Task: estimate the r²SCAN result for substitutional tellurium on the oxygen site in baddeleyite-type HfO2 (at the O site with 3 Hf neighbors (average distance 2.08 Å), spin moment 1 μB in the +3 charge state and 0 μB in the +2 charge state, with the +3 charge state in a metastable structure) (remark: it has rearranged away from the named sites; one charge is never the lowest (negative U); such values missed their lab check).
Answer: emission width at 0 K (electron capture at charge +3) 0.50 eV